DFT results

* hcp Au (P63/mmc), (0001) surface, 17.1 Å film: r2SCAN meta-GGA density of electronic states g(E) within roughly 0.2 eV on either side of the Fermi level 0.298 states/eV per atom
* (11-20)-oriented GeSiC2 surface (R3m, No. 160), 9.5 Å slab: DFT (PBE) work function Φ 4.64 eV
* (101)-oriented tetragonal TiH2 surface, 12.7 Å slab: LDA (VWN) (remark: doubtful: it includes the strain energy of another functional's geometry) surface energy σ 1.78 J m-2
* KBa3 (P63/mmc, No. 194): RPBE density of electronic states g(E) within roughly 0.4 eV on either side of the Fermi level 1.125 states/eV per atom
* (11-20)-oriented BeMgO2 surface (P3m1, No. 156), 7.6 Å slab: MACE-MPA-0+D3(BJ) (machine-learned potential) surface energy σ 0.94 J m-2
* (010)-oriented SnPb2Mg3Se6 surface (C2/m, No. 12), 12.4 Å slab: PBE0@PBE calculated direct band gap 2.008 eV
* La2SbF2Cl (P4mm, No. 99), neutral F-site vacancy (V_F), 24-site supercell: DFT (PBE) total magnetization of the cell 1 μB, maximum local spin moment 0.061 μB
* (11-20)-oriented HfSiC2 surface (R3m, No. 160), 5.0 Å slab: DFT (PBE) E_vac − E_CBM 3.62 eV